Simulation summary

Compound  Space group  Theory  Result
monoclinic Sc₂Mg₃Pt₄  #12  r²SCAN  average Bader volume of Sc 10.2 Å³; average Bader volume of Mg 5.8 Å³; average Bader volume of Pt 28.6 Å³
orthorhombic Ba₂AgP₃  #69  r2SCAN+rVV10  average Bader volume of Ba 26.6 Å³; average Bader volume of Ag 22.6 Å³; average Bader volume of P 27.3 Å³
Ni5RhZn4  P4/mmm  r²SCAN  average Bader volume of Ni 11.7 Å³; average Bader volume of Rh 14.3 Å³; average Bader volume of Zn 11.2 Å³
rhombohedral CaLaSbTe  #160  r2SCAN+rVV10  average Bader volume of Ca 15.2 Å³; average Bader volume of La 24.1 Å³; average Bader volume of Sb 47.9 Å³; average Bader volume of Te 47.9 Å³
tetragonal Sc₂ZrGa₉  #123  r²SCAN  average Bader volume of Sc 11.2 Å³; average Bader volume of Zr 15.0 Å³; average Bader volume of Ga 18.4 Å³
La3CoGa3Ge2  P-62m  r²SCAN  average Bader volume of La 22.5 Å³; average Bader volume of Co 16.9 Å³; average Bader volume of Ga 20.3 Å³; average Bader volume of Ge 26.9 Å³
FeNiRh2Pt  P21/m  r²SCAN  average Bader volume of Fe 10.1 Å³; average Bader volume of Ni 10.7 Å³; average Bader volume of Rh 14.6 Å³; average Bader volume of Pt 16.6 Å³
orthorhombic Co₃Ta₂Se₈  #55  r²SCAN  average Bader volume of Co 12.2 Å³; average Bader volume of Ta 13.2 Å³; average Bader volume of Se 27.1 Å³
monoclinic LaCu₂F₈  #5  r²SCAN  average Bader volume of La 18.6 Å³; average Bader volume of Cu 7.7 Å³; average Bader volume of F 13.2 Å³
monoclinic Ba₃HfP₃  #14  r2SCAN+rVV10  average Bader volume of Ba 30.1 Å³; average Bader volume of Hf 17.3 Å³; average Bader volume of P 39.3 Å³
CsRbCd2F6  P4/mmm  r²SCAN  average Bader volume of Cs 31.7 Å³; average Bader volume of Rb 25.5 Å³; average Bader volume of Cd 13.8 Å³; average Bader volume of F 15.1 Å³
tetragonal ZrBi₂  #140  r2SCAN+rVV10  average Bader volume of Zr 17.0 Å³; average Bader volume of Bi 31.0 Å³
CaCuP2  Cmcm  r²SCAN  average Bader volume of Ca 13.2 Å³; average Bader volume of Cu 13.0 Å³; average Bader volume of P 21.6 Å³
hexagonal HfPdGe  #189  r²SCAN  average Bader volume of Hf 14.0 Å³; average Bader volume of Pd 18.6 Å³; average Bader volume of Ge 18.0 Å³
K4W2OCl10  I4/mmm  r2SCAN+U+rVV10  average Bader volume of K 21.0 Å³; average Bader volume of W 12.6 Å³; average Bader volume of O 13.6 Å³; average Bader volume of Cl 30.3 Å³
tetragonal Y₅PtCu₄  #123  r²SCAN  average Bader volume of Y 16.2 Å³; average Bader volume of Pt 28.7 Å³; average Bader volume of Cu 24.7 Å³
hexagonal BaPd₆As₄  #187  r²SCAN  average Bader volume of Ba 22.7 Å³; average Bader volume of Pd 17.1 Å³; average Bader volume of As 17.4 Å³
orthorhombic TaPd₂Cu  #59  r²SCAN  average Bader volume of Ta 13.2 Å³; average Bader volume of Pd 16.5 Å³; average Bader volume of Cu 12.1 Å³
monoclinic Mg₂Mn(PO₄)₂  #14  r2SCAN+U  average Bader volume of Mg 5.1 Å³; average Bader volume of Mn 10.3 Å³; average Bader volume of P 2.8 Å³; average Bader volume of O 16.9 Å³
orthorhombic Hf₂AuAl₃  #69  r²SCAN  average Bader volume of Hf 15.8 Å³; average Bader volume of Au 28.0 Å³; average Bader volume of Al 15.5 Å³
Pu3MgAu4  Pmmm  r²SCAN  average Bader volume of Pu 21.4 Å³; average Bader volume of Mg 6.2 Å³; average Bader volume of Au 26.9 Å³
rhombohedral In₂Ta₃Te₆  #155  r2SCAN+rVV10  average Bader volume of In 29.7 Å³; average Bader volume of Ta 16.5 Å³; average Bader volume of Te 33.1 Å³
monoclinic Tl₂PuSnTe₄  #10  r2SCAN+rVV10  average Bader volume of Tl 31.4 Å³; average Bader volume of Pu 23.0 Å³; average Bader volume of Sn 24.8 Å³; average Bader volume of Te 40.5 Å³
rhombohedral Cs₂Mg(SeO₃)₂  #166  r²SCAN  average Bader volume of Cs 31.5 Å³; average Bader volume of Mg 5.0 Å³; average Bader volume of Se 13.8 Å³; average Bader volume of O 16.0 Å³
tetragonal Ba₂Pt₃CuSb₄  #115  r²SCAN  average Bader volume of Ba 25.4 Å³; average Bader volume of Pt 25.6 Å³; average Bader volume of Cu 16.6 Å³; average Bader volume of Sb 24.4 Å³
tetragonal ScMg₂Zr  #123  r²SCAN  average Bader volume of Sc 17.5 Å³; average Bader volume of Mg 11.3 Å³; average Bader volume of Zr 44.4 Å³
monoclinic NaPbInTe₃  #11  r2SCAN+rVV10  average Bader volume of Na 11.0 Å³; average Bader volume of Pb 28.0 Å³; average Bader volume of In 23.7 Å³; average Bader volume of Te 49.2 Å³
Ti6Ir5Ga  C2/m  r²SCAN  average Bader volume of Ti 9.2 Å³; average Bader volume of Ir 21.7 Å³; average Bader volume of Ga 15.9 Å³
Pd3SbTe  Pmc21  r²SCAN  average Bader volume of Pd 18.9 Å³; average Bader volume of Sb 21.7 Å³; average Bader volume of Te 28.7 Å³
tetragonal BaCa₂Mg  #99  r²SCAN  average Bader volume of Ba 40.5 Å³; average Bader volume of Ca 36.6 Å³; average Bader volume of Mg 56.1 Å³
orthorhombic Ti₄AgBi  #65  r²SCAN  average Bader volume of Ti 14.9 Å³; average Bader volume of Ag 23.0 Å³; average Bader volume of Bi 28.6 Å³
tetragonal Hf₂Ru₃Al  #123  r²SCAN  average Bader volume of Hf 12.4 Å³; average Bader volume of Ru 20.9 Å³; average Bader volume of Al 6.7 Å³